| Crystal | Symmetry | System | Theory | Remark | Result |
|---|---|---|---|---|---|
| Nb2O8RuW | Cmm2 | +2% biaxial strain in the (001) plane | DFT (PBE) | - | a-axis lattice constant 7.041 Å; unit-cell edge length b 7.095 Å; c 5.666 Å; theoretical density 7.025 g/cm³; mean nearest-neighbor separation 2.018 Å; shortest Ru nearest-neighbour distance 2.032 Å |
| CGe3SnTa3 | Cm | - | SevenNet-0 (machine-learned potential) | doubtful: it relaxed to a cell whose proportions differ from the given one's by over 8% | lowest optical-branch frequency at the BZ center (negative for an imaginary mode) 16.62 1/cm |
| Fe2P-type FeMnP | - | - | DFT-LDA | - | V/N 10.8 A^3/atom |
| O5S2Zn | Pbcn | - | hybrid DFT (HSE06) | - | calculated bandgap energy 4.98 eV |